{"formula": "hydroxylated monoclinic ZrO2 (-111) facet with 4.5 μ-OH groups per nm²", "case": "surface Zr atom (bonded to 6 O, and to Cl of the adsorbate; 1.2 Å below the adsorbate-free surface's top heavy atom) beside reacted SiH2Cl2 (split into SiH2 (on O) and 2 × Cl (on Zr)), surface concentration Γ = 0.75 nm⁻²", "xc": "r²SCAN ΔSCF on r²SCAN+rVV10 geometries", "remark": "its lab check passed, but had no case like this; other products may be lower; less sure for a transition metal in a compound", "Zr 3d5/2 chemical shift referenced to the substrate's own Zr 3d5/2 line [eV]": 0.19, "initial-state contribution to the Zr 3d5/2 core-level shift relative to the substrate peak [eV]": 0.13, "final-state contribution to the Zr 3d5/2 core-level shift relative to the substrate peak [eV]": 0.06}